Crystal & Space group & Case & Theory & Remark & Result \\
\hline
CuCd6InO8 & P-42m, tetragonal & point defect Na_Cd (site 3 of 3), 1 in 12 & HSE & - & near-Fermi-level density of states (DOS, window half-width ≈ 0.4 eV) 0.044 states/eV per atom; spin polarization P close to the Fermi level -7.68 %; net μ_spin per cell 1.999 μB; highest spin moment of any atom 0.757 μB \\
RaCd2Sb2 & P-3m1, trigonal & point defect Ag_Cd, 1 in 12 & GGA-PBEsol & - & substitution energy 0.6 eV \\
Ti2NbMo3 & Amm2, orthorhombic & (010) surface plane, 8.7 Å film & GGA-PBEsol & - & near-Fermi-level density of states (DOS, window half-width ≈ 0.2 eV) 1.271 states/eV per atom \\
ordered Cd0.2Hg0.2Zn0.6Te & R3m, rhombohedral & (11-20) surface plane, 6.6 Å film & HSE & - & ionisation energy 5.7 eV \\
Pt3Cu4 & C2/m, monoclinic & (100) surface plane, 10.4 Å film & r²SCAN & - & mean distance to the closest neighbouring atom 2.554 angstrom; slab thickness between the outermost nuclei 9.462 angstrom; smallest interatomic separation 2.526 angstrom \\
Fr3FeF6 & Fm-3m, cubic & (110) surface plane, 6.8 Å film & sX-LDA & - & magnetic moment 0.5 Bohr magnetons per atom \\
Zr3Au2Al & I4_1/amd, tetragonal & neutral point defect Al_Au, 48-atom cell & HSE & - & calculated HOMO-LUMO energy gap ΔE_HL 0.000 eV \\
Ir2NiCu2Al5 & Amm2, orthorhombic & (010) surface plane, 8.3 Å film & HSE & - & work function Φ 4.8 eV \\
HfTaW2Si2 & Fmm2, orthorhombic & - & PET-MAD-S 1.6 (machine-learned potential) & - & formation energy from the elements -0.4 eV/atom \\
InSbTe3 & Pnma, orthorhombic & two-dimensional crystal, 3 layers & HISS & - & conduction band minimum below the vacuum level 4.4 eV \\
A15 W3Si & - & - & PET-OMat-S (machine-learned potential) & - & bulk modulus K 280 GPa \\
Mn6Co5Pt & Immm, orthorhombic & neutral point defect Vac_Co (site 2 of 3), 24-atom cell & GGA-PBEsol & - & near-Fermi-level density of states (DOS, window half-width ≈ 0.4 eV) 0.882 states/eV per atom; spin polarization P close to the Fermi level 68.07 %; net μ_spin per cell 47.37 μB; highest spin moment of any atom 3.030 μB \\
Ca2Pd3Al4Ge & P-4m2 & - & HSE & - & formation energy from the elements -0.8 eV/atom \\
ordered BiAsSe2Te0.75S0.25 & Pm, monoclinic & - & rev-vdW-DF2 & doubtful: the gap is so narrow that the bands may be inverted & CBM effective mass 0.13 m0 \\
ordered Cd0.8Zn0.2S0.2Te0.8 & Cm, monoclinic & - & r²SCAN & - & lattice parameter a 7.750 angstrom; unit cell dimension b 4.474 angstrom; lattice constant c 18.52 angstrom \\
In4Al3Sb7 & Cm & Ge substituting for Sb (site 5 of 7), 1 in 21 & r²SCAN & - & lattice parameter a 19.66 angstrom; unit cell dimension b 4.491 angstrom; lattice constant c 11.03 angstrom; mean dopant-site bond length (CN = 4) 2.613 angstrom; relative variation of the volume per atom -0.971 % \\
LaInOSe2 & P4/nmm & (101) surface, 7.8 Å film & BLYP & - & ionisation energy 3.7 eV \\
Hf5Fe4Pd & P4/mmm, tetragonal & - & PET-OMat-S (machine-learned potential) & - & V/N 16 Å^3/atom \\
WAlO4 & C2/m & B substituting for O (site 2 of 3), 1 in 24 & HSE & - & calculated largest E_g near the Fermi energy 1.550 eV; calculated HOMO-LUMO energy gap ΔE_HL 1.550 eV; net μ_spin per cell 1 μB; highest spin moment of any atom 0.497 μB \\
TiNiGe & Pnma, orthorhombic & (010) surface plane, 5.6 Å film & GGA-PBEsol & - & surface energy σ 2.5 J m⁻² \\
YIn7 & Fm-3m, cubic & point defect Cd_In (next to 10 In and 2 Y), 1 in 28 & LDA & doubtful: it includes the strain energy of another functional's geometry & substitution energy 0.1 eV \\
ordered In0.5Ga0.5P0.125Sb0.875 & Pm, monoclinic & point defect Pb_Ga (site 1 of 4), 1 in 8 & r²SCAN & - & lattice parameter a 6.299 angstrom; unit cell dimension b 4.463 angstrom; lattice constant c 17.89 angstrom; mean dopant-site bond length (CN = 4) 2.962 angstrom; relative variation of the volume per atom 2.657 % \\
Bi2S2Se & R-3m, rhombohedral & two-dimensional crystal, 1 layer & PBEsol+D3(BJ) & - & ionisation energy 6.2 eV \\
V4CrIr5 & P4/mmm & - & GGA-PBEsol & - & near-Fermi-level density of states (DOS, window half-width ≈ 0.2 eV) 1.046 states/eV per atom; shear modulus (VRH average) 141.9 GPa; polycrystalline Young's modulus (Hill) 369.1 GPa; single-crystal elastic constant C11 571.5 GPa; single-crystal elastic constant C12 109.6 GPa; single-crystal elastic constant C13 242.4 GPa \\